CdPbSTe (R3m), at 1.5 GPa by HSE06 hybrid DFT → calculated Eg (direct) 1.156 eV
ordered Si0.5Sn0.5 (I-4) by r2SCAN meta-GGA → calculated Eg (direct) 1.117 eV
L21 Co2GeMn by HSE06 hybrid DFT → magnetic moment per atom 1.35 μB/atom; vs experiment: saturation moment per atom = 1.28 μB (L21, spontaneous magnetisation at 4.2 or 5 K)
PtS6Sn2 (C2/m), -1% biaxial strain in the (001) plane by HSE06+D3 → calculated band gap 2.30 eV